tetragonal La2Pd3AuAl4 in P-4m2, #115
functional: DFT (r2SCAN)
DOS at EF with SOC: 0.70 per eV per atom

YAuGa6 in P4/mmm
functional: DFT (r2SCAN)
DOS at EF with SOC: 0.19 per eV per atom

tetragonal V7Pt in I4/mmm, #139
functional: DFT (r2SCAN)
DOS at EF with SOC: 0.64 per eV per atom
cohesive energy including spin-orbit coupling: 4.97 eV atom⁻¹

tetragonal WPt2Ag in P4/mmm, #123
functional: DFT (r2SCAN)
DOS at EF with SOC: 0.43 per eV per atom

orthorhombic VMnCoIr in Pmmm, #47
functional: DFT (r2SCAN)
DOS at EF with SOC: 0.49 per eV per atom
cohesive energy including spin-orbit coupling: 5.05 eV atom⁻¹

Ti3SbN in C2/m
functional: DFT (r2SCAN)
DOS at EF with SOC: 0.56 per eV per atom

tetragonal Rb4IrF10 in I4/m, #87
functional: DFT (r2SCAN)
DOS at EF with SOC: 0.59 per eV per atom
cohesive energy including spin-orbit coupling: 3.49 eV atom⁻¹

orthorhombic TaRh2Pt3 in Fddd, #70
functional: DFT (r2SCAN)
DOS at EF with SOC: 0.86 per eV per atom
cohesive energy including spin-orbit coupling: 6.05 eV atom⁻¹

orthorhombic FeNiPt2 in Cmmm, #65
functional: DFT (r2SCAN)
DOS at EF with SOC: 0.79 per eV per atom
cohesive energy including spin-orbit coupling: 5.10 eV atom⁻¹

Au3SiBi in Pmn21
functional: DFT (r2SCAN)
DOS at EF with SOC: 0.23 per eV per atom

tetragonal HfZrCu2Ge4 in P4mm, #99
functional: DFT (r2SCAN)
DOS at EF with SOC: 0.39 per eV per atom

Ba14Au6N3 in P3m1
functional: DFT (r2SCAN)
DOS at EF with SOC: 0.56 per eV per atom

BaCuSn2 in Cmmm
functional: DFT (r2SCAN)
DOS at EF with SOC: 0.43 per eV per atom

tetragonal Ca2RhAu in P4/mmm, #123
functional: DFT (r2SCAN)
DOS at EF with SOC: 0.26 per eV per atom

La8IrSe4S3 in R-3m
functional: r2SCAN+rVV10
DOS at EF with SOC: 0.59 per eV per atom

trigonal Pt2InSe3 in P-3m1, #164
functional: DFT (r2SCAN)
DOS at EF with SOC: 0.25 per eV per atom